First-principles data

[rVV10] GaB2N2P (P3m1): energy of formation = -0.12 eV per atom
[optB88-vdW] ordered Mo₀.₅W₁.₅Ta (Cmm2): energy of formation = -0.05 eV per atom
[DFT-PBEsol] V₄InZnC₂ (P6̄m2): energy of formation = -0.43 eV per atom
[DFT-PBEsol] Zr₆Ti₄ZnAg (I4/mmm): energy of formation = -0.04 eV per atom
[DFT-r2SCAN] HfSTe (C2/m) (remark: doubtful: it includes the strain energy of another functional's geometry): energy of formation = -1.38 eV per atom
[DFT-PBEsol] NaLiBe₂P₂ (P3̄m1): energy of formation = -0.50 eV per atom
[DFT-HSE06] CaF₂ (Pnnm) (remark: doubtful: it includes the strain energy of another functional's geometry): energy of formation = -4.03 eV per atom [experimental value: CaF2 (Fm-3m): formation enthalpy = -1220 kJ/mol (298 K)]
[DFT-r2SCAN] ordered HgS₀.₂₅Te₀.₇₅ (P3m1): energy of formation = -0.17 eV per atom
[DFT-PBEsol] Al2Ga2GeO8 (C2/m): energy of formation = -2.31 eV per atom
[r2SCAN+rVV10] Ag₂HgSiSe₃Te (Cm) (remark: doubtful: it includes the strain energy of another functional's geometry): energy of formation = -0.23 eV per atom
[TPSS] In₄GaAs₂Sb₃ (R3m) (remark: doubtful: it includes the strain energy of another functional's geometry): energy of formation = -0.11 eV per atom
[DFT-r2SCAN] Na3Li3H4At2 (C222): energy of formation = -0.67 eV per atom
[DFT-PBEsol] MgHgSi₂Sb₄ (I4̄): energy of formation = 0.06 eV per atom
[DFT-HSE06] MoRu₂ (Cmcm): energy of formation = 0.02 eV per atom
[DFT (LDA)] LiY₂AuO₂Te₂ (P4̄m2): energy of formation = -2.20 eV per atom
[SevenNet-0 (machine-learned potential)] Ru₃Al₂Si (P4/mmm): energy of formation = -0.72 eV per atom
[OFR2] La₂Rh₃Ge (R3̄m) (remark: doubtful: it includes the strain energy of another functional's geometry): energy of formation = -0.84 eV per atom
[optB86b-vdW] Ba₂RuZnO₆ (Fm3̄m) (remark: not the ground state; doubtful: it includes the strain energy of another functional's geometry): energy of formation = -2.11 eV per atom
[DFT-r2SCAN] NiAg4 (I4/m): energy of formation = 0.17 eV per atom
[DFT (LDA)] Cd₂Zn₂SSe₃ (P3m1): energy of formation = -0.63 eV per atom
[DFT-r2SCAN] ZrGe2O6 (P-31m): energy of formation = -2.44 eV per atom
[DFT-HSE06] W₆AlSi (Pm3̄): energy of formation = -0.06 eV per atom
[DFT-HSE06] LaAuTe (P4/nmm): energy of formation = -1.28 eV per atom
[MACE-MPA-0+D3(BJ) (machine-learned potential)] Y2H2SeS3 (Pm): energy of formation = -1.42 eV per atom
[DFT (LDA)] Ta2WTiC2 (Pm) (remark: doubtful: it includes the strain energy of another functional's geometry): energy of formation = -0.56 eV per atom
[DFT-PBEsol] LaCu2Zn2 (I4/mmm): energy of formation = -0.21 eV per atom
[BLYP] Y₃CuZn₂Al₃ (P6̄2m): energy of formation = -0.53 eV per atom
[RPA@r2SCAN] Zr₂AuCu (P4/mmm) (remark: doubtful: it includes the strain energy of another functional's geometry): energy of formation = -0.29 eV per atom
[r2SCAN-L] ScPd₂Al₃ (P6/mmm): energy of formation = -0.74 eV per atom
[WC] BaSrLa₄Mg₂O₁₀ (I422) (remark: doubtful: it includes the strain energy of another functional's geometry): energy of formation = -3.27 eV per atom
[DFT-HSE06] Ag2Al7 (P-31m) (remark: doubtful: it includes the strain energy of another functional's geometry): energy of formation = -0.01 eV per atom
[DFT-PBEsol] CdGa₂O₄ (P4̄2m): energy of formation = -1.62 eV per atom [experimental value: CdGa2O4 (Fd-3m): formation enthalpy = -324.1 kcal/mol (298 K)]